molybdenum mononitride [P6$_{3}$/mmc] / DFT-r2SCAN / mass density 9.14 g/cm³ / formation energy ΔE$_{cp}$ relative to the most competing phases 46 meV/atom / atomization energy per atom 5.70 eV atom⁻¹ / density of states at the Fermi level 0.34 per eV per atom; vs expt.: MoN (hexagonal): density 9.18 g/cm³ (theoretical density)
MgCN2 [R-3m] / rev-vdW-DF2 / mass density 2.44 g/cm³ / formation energy ΔE$_{cp}$ relative to the most competing phases -288 meV/atom
orthorhombic MnNiGe [Pnma] / DFT-r2SCAN / mass density 7.81 g/cm³ / formation energy ΔE$_{cp}$ relative to the most competing phases 13 meV/atom / atomization energy per atom 4.23 eV atom⁻¹ / density of states at the Fermi level 0.45 per eV per atom
intermetallic Pr$_{2}$PdGa$_{7}$ [P$\bar{4}$m2] / DFT-PBEsol / mass density 7.65 g/cm³ / formation energy ΔE$_{cp}$ relative to the most competing phases 29 meV/atom / density of states at the Fermi level 0.35 per eV per atom
AgZnInSe3 [Cm] / r2SCAN+rVV10 / mass density 5.63 g/cm³ / formation energy ΔE$_{cp}$ relative to the most competing phases 18 meV/atom / atomization energy per atom 3.18 eV atom⁻¹
strontium phosphide Sr$_{2}$P [Fd$\bar{3}$m] / DFT-r2SCAN / mass density 2.71 g/cm³ / formation energy ΔE$_{cp}$ relative to the most competing phases 27 meV/atom / atomization energy per atom 3.36 eV atom⁻¹ / density of states at the Fermi level 0.07 per eV per atom
bismuth rhodium sulfide BiRhS [P2$_{1}$3] / DFT-r2SCAN / mass density 9.67 g/cm³ / formation energy ΔE$_{cp}$ relative to the most competing phases -69 meV/atom / atomization energy per atom 4.05 eV atom⁻¹; vs expt.: density 9.88 g/cm³ (pyrite-type derivative, 298 K, X-ray density)
intermetallic Y$_{4}$PtAg$_{3}$ [P4/mmm] / DFT-r2SCAN / mass density 7.85 g/cm³ / formation energy ΔE$_{cp}$ relative to the most competing phases 19 meV/atom / atomization energy per atom 4.42 eV atom⁻¹ / density of states at the Fermi level 0.62 per eV per atom
Na8Si7O18 [R-3m] / DFT-r2SCAN / mass density 3.02 g/cm³ / formation energy ΔE$_{cp}$ relative to the most competing phases 30 meV/atom / atomization energy per atom 5.47 eV atom⁻¹
intermetallic K$_{12}$Au$_{5}$Bi [Immm] / DFT-r2SCAN / mass density 3.86 g/cm³ / formation energy ΔE$_{cp}$ relative to the most competing phases 32 meV/atom / atomization energy per atom 1.93 eV atom⁻¹ / density of states at the Fermi level 0.37 per eV per atom
lutetium carbodiimide [R$\bar{3}$c] / DFT-r2SCAN / mass density 4.67 g/cm³ / formation energy ΔE$_{cp}$ relative to the most competing phases -158 meV/atom / atomization energy per atom 6.39 eV atom⁻¹
TlHPO$_{3}$ [P2$_{1}$/c] / r2SCAN+rVV10 / mass density 5.40 g/cm³ / formation energy ΔE$_{cp}$ relative to the most competing phases 42 meV/atom / atomization energy per atom 4.44 eV atom⁻¹
Be2Ge2AsP3 [C2] / DFT-r2SCAN / mass density 3.81 g/cm³ / formation energy ΔE$_{cp}$ relative to the most competing phases 4 meV/atom / atomization energy per atom 3.86 eV atom⁻¹
potassium neodymium telluride KNdTe$_{2}$ [R$\bar{3}$m] / r2SCAN+rVV10 / mass density 4.94 g/cm³ / formation energy ΔE$_{cp}$ relative to the most competing phases -133 meV/atom
L12 YPt$_{3}$ [Pm$\bar{3}$m] / DFT-PBEsol / mass density 16.70 g/cm³ / formation energy ΔE$_{cp}$ relative to the most competing phases -83 meV/atom / density of states at the Fermi level 0.77 per eV per atom
rubidium gold telluride RbAuTe$_{2}$ [P4/mbm] / r2SCAN+rVV10 / mass density 6.38 g/cm³ / formation energy ΔE$_{cp}$ relative to the most competing phases -19 meV/atom / atomization energy per atom 2.98 eV atom⁻¹
hafnium indium carbide MAX phase / DFT-r2SCAN / mass density 11.44 g/cm³ / formation energy ΔE$_{cp}$ relative to the most competing phases -37 meV/atom / atomization energy per atom 6.55 eV atom⁻¹ / density of states at the Fermi level 0.23 per eV per atom; vs expt.: density 11.57 g/cm³ (theoretical density from lattice parameters)
intermetallic CaCo$_{2}$Ga$_{3}$ [Cmcm] / DFT-r2SCAN / mass density 6.20 g/cm³ / formation energy ΔE$_{cp}$ relative to the most competing phases 25 meV/atom / atomization energy per atom 3.68 eV atom⁻¹ / density of states at the Fermi level 0.52 per eV per atom
HfS2 [P-3m1] / DFT-r2SCAN / mass density 5.70 g/cm³ / formation energy ΔE$_{cp}$ relative to the most competing phases -96 meV/atom / atomization energy per atom 5.89 eV atom⁻¹; vs expt.: density 6.03 g/cm³ (hexagonal, theoretical density)
hafnium zirconium oxide Hf$_{2}$Zr$_{2}$O [P4/mmm] / DFT-PBEsol / mass density 10.30 g/cm³ / formation energy ΔE$_{cp}$ relative to the most competing phases 30 meV/atom / density of states at the Fermi level 0.70 per eV per atom
C15 YFe$_{2}$ / DFT-r2SCAN / mass density 6.69 g/cm³ / atomization energy per atom 4.44 eV atom⁻¹ / density of states at the Fermi level 1.128 per eV per atom
CaAuSn [Imm2] / DFT-r2SCAN / mass density 8.19 g/cm³ / formation energy ΔE$_{cp}$ relative to the most competing phases 7 meV/atom / atomization energy per atom 3.70 eV atom⁻¹ / density of states at the Fermi level 0.33 per eV per atom
strontium bismuth oxide Sr$_{6}$Bi$_{3}$O [Cmc2$_{1}$] / r2SCAN+rVV10 / mass density 4.96 g/cm³ / formation energy ΔE$_{cp}$ relative to the most competing phases 147 meV/atom / atomization energy per atom 3.58 eV atom⁻¹ / density of states at the Fermi level 0.40 per eV per atom
Cu$_{2}$Mg(PO$_{4}$)$_{2}$ [P1] / r2SCAN+U+rVV10 / mass density 4.06 g/cm³ / formation energy ΔE$_{cp}$ relative to the most competing phases 0 meV/atom